{"compound": "monoclinic Ti₂Ag₄SeSTe₄", "space_group": "Cm", "method": "HSE06", "remark": "doubtful: the cell and its end members may not have kept one structure", "energy of mixing from Ag2TiSeTe2 and Ag2TiSTe2 in the Cmc21 structure [meV/atom]": 21.19}